First-principles data

At the PBEsol on HSE06 geometries level, the carbon–tungsten complex (C_O–W_Hf) in m-HfO2 (charge +1, spin 1/2, on the O site with 4 Hf at a mean 2.20 Å, about C1 symmetry, nucleus: O with 3 Hf at 2.03 to 2.14 Å, 2.9 Å from the atom with the most spin) (remark: this charge is never the stable one) shows an isotropic part of the ¹⁷O hyperfine tensor of -5.24 MHz, a ¹⁷O anisotropic HFCC A_aniso (A∥ = A_iso + 2A_aniso) of -3.75 MHz, a ¹⁷O nuclear quadrupole coupling e²Qq/h of -0.52 MHz and a spin density integrated over the atom's Voronoi cell of 0.026 electrons. At the HSE level, C on Al's site next to La on Al's site in α-Al2O3 (space group R-3c) (charge +2, spin 1/2, about C1 symmetry, nucleus: O with 2 Al at 1.83 to 1.85 Å, 1 O at 2.08 Å and 1 La at 2.14 Å, with the most spin) shows an isotropic part of the ¹⁷O hyperfine tensor of -95.7 MHz, a ¹⁷O anisotropic HFCC A_aniso (A∥ = A_iso + 2A_aniso) of -85.0 MHz, a ¹⁷O nuclear quadrupole coupling e²Qq/h of -8.99 MHz, an EFG asymmetry (Vxx − Vyy)/Vzz of 0.21, a spin density integrated over the atom's Voronoi cell of 0.508 electrons and a site-projected net spin of s character (PAW sphere) of 0.015 electrons. According to DD-PBE0 on HSE06 geometries, the lanthanum–tungsten complex (La_Hf–W_Hf) in HfZrO4 (space group Pc) (polar orthorhombic phase, Hf and Zr in alternate (001) planes, charge -2, spin 3/2, about C1 symmetry, nucleus: O with 2 Zr at 2.06 to 2.19 Å, 1 W at 2.16 Å and 1 La at 2.47 Å, 2.16 Å from the atom with the most spin) has an isotropic part of the ¹⁷O hyperfine tensor of -3.72 MHz, a ¹⁷O anisotropic HFCC A_aniso (A∥ = A_iso + 2A_aniso) of 1.44 MHz, a ¹⁷O nuclear quadrupole coupling e²Qq/h of -1.38 MHz and a spin density integrated over the atom's Voronoi cell of 0.083 electrons. According to DD-PBE0 on HSE06 geometries, C on O's site next to Si on Zr's site in monoclinic ZrO2 (space group P21/c) (charge -1, spin 1/2, on the O site with 4 Zr at a mean 2.21 Å, about C1 symmetry, nucleus: O with 3 Zr at 2.03 to 2.13 Å, 2.71 Å from the atom with the most spin) (remark: this charge is never the stable one) has an isotropic part of the ¹⁷O hyperfine tensor of -7.00 MHz, a ¹⁷O anisotropic HFCC A_aniso (A∥ = A_iso + 2A_aniso) of -2.36 MHz, a ¹⁷O nuclear quadrupole coupling e²Qq/h of -1.12 MHz and a spin density integrated over the atom's Voronoi cell of 0.016 electrons. According to r2SCAN on HSE06 geometries, the fluorine–silicon complex (F_O–Si_Hf) in zircon-type HfSiO4 (charge 0, spin 1/2, about C1 symmetry, nucleus: O with 2 Si at 1.66 to 1.74 Å and 1 Hf at 2.35 Å, 1.74 Å from the atom with the most spin) (remark: in a test radical the isotropic part was over 25% off the all-electron value) has an isotropic part of the ¹⁷O hyperfine tensor of -79.0 MHz and a ¹⁷O anisotropic HFCC A_aniso (A∥ = A_iso + 2A_aniso) of -8.10 MHz. According to PBEsol on HSE06 geometries, the sodium–vacancy complex (Na_Mg–V_Mg) in rock-salt MgO (charge 0, spin 3/2, about Cs symmetry, nucleus: O with 6 Mg at 2.07 to 2.14 Å, 2.8 Å from the atom with the most spin) has an isotropic part of the ¹⁷O hyperfine tensor of -1.08 MHz, a ¹⁷O anisotropic HFCC A_aniso (A∥ = A_iso + 2A_aniso) of -3.75 MHz, a ¹⁷O nuclear quadrupole coupling e²Qq/h of -1.02 MHz and a spin density integrated over the atom's Voronoi cell of 0.072 electrons. According to DD-PBE0 on HSE06 geometries, a manganese-on-titanium substitution in rutile TiO2 (charge +1, spin 2, about C1 symmetry, nucleus: O with 1 Mn at 1.89 Å and 2 Ti at 1.92 to 2.05 Å, 1.89 Å from the atom with the most spin, mean of 4 alike) (remark: a lower, rearranged state exists) has an isotropic part of the ¹⁷O hyperfine tensor of -1.06 MHz, a ¹⁷O anisotropic HFCC A_aniso (A∥ = A_iso + 2A_aniso) of 3.07 MHz, a ¹⁷O nuclear quadrupole coupling e²Qq/h of -3.48 MHz and a spin density integrated over the atom's Voronoi cell of 0.070 electrons. At the r2SCAN on HSE06 geometries level, a cobalt-on-germanium substitution in tetragonal GeO2 (charge -2, spin 3/2, about D2h symmetry, nucleus: O with 3 Ge at 1.86 to 1.90 Å, 4.38 Å from the atom with the most spin, mean of 2 alike) (remark: in a test radical the isotropic part was over 25% off the all-electron value) shows an isotropic part of the ¹⁷O hyperfine tensor of -4.04 MHz and a ¹⁷O anisotropic HFCC A_aniso (A∥ = A_iso + 2A_aniso) of -0.26 MHz. At the HSE level, Ca on Ga's site in β-Ga2O3 (space group C2/m) (charge +1, spin 1, on the Ga site with 6 O at a mean 2.00 Å, about C1 symmetry, nucleus: O with 2 Ga at 1.91 to 2.06 Å and 1 Ca at 2.31 Å, with the most spin) shows an isotropic part of the ¹⁷O hyperfine tensor of -29.2 MHz, a ¹⁷O anisotropic HFCC A_aniso (A∥ = A_iso + 2A_aniso) of -61.8 MHz, a ¹⁷O nuclear quadrupole coupling e²Qq/h of -13.9 MHz, an EFG asymmetry (Vxx − Vyy)/Vzz of 0.56, a spin density integrated over the atom's Voronoi cell of 0.832 electrons and a site-projected net spin of s character (PAW sphere) of 0.013 electrons. According to r2SCAN on HSE06 geometries, the nitrogen–nitrogen complex (N_O–N_O) in bixbyite Y2O3 (charge +3, spin 1/2, about C1 symmetry, nucleus: O with 4 Y at 2.27 to 2.33 Å, 2.96 Å from the atom with the most spin) (remark: in a test radical the isotropic part was over 25% off the all-electron value) has an isotropic part of the ¹⁷O hyperfine tensor of -2.36 MHz and a ¹⁷O anisotropic HFCC A_aniso (A∥ = A_iso + 2A_aniso) of -1.33 MHz.